Simulation summary

| compound | symmetry | case | theory | remark | heat of solution from its element [eV] |
|---|---|---|---|---|---|
| type-I clathrate Ba4Si23 | - | dilute substitutional B on the Si site | r²SCAN | with a chemical potential of 0.0 eV for the replaced atom | -0.08 |
| Nb3Cr3N | Fd-3m | dilute solid solution of copper | r²SCAN | it replaces Cr; with a chemical potential of 0.0 eV for the replaced atom | 0.12 |